DFT results

2H-MoTe2 [P63/mmc] by DFT (PBE) → volumetric mass density 6.94 g cm⁻³, energy above the convex hull of competing phases -75 meV atom⁻¹, E_coh 3.98 eV atom⁻¹ [observed: density = 7.7 g/cm³, cohesive energy = 4.05 eV per atom (heats of formation)]
Cs4Ni3RhO8 [Amm2] by DFT (r2SCAN) → volumetric mass density 4.36 g cm⁻³, E_coh 4.06 eV atom⁻¹
CsCu5S3 [Pmma] by r2SCAN+rVV10 → ΔH_f -0.48 eV atom⁻¹
Y2Hf2Zr3O13 [P1] by DFT (PBE) → ΔH_f -3.48 eV atom⁻¹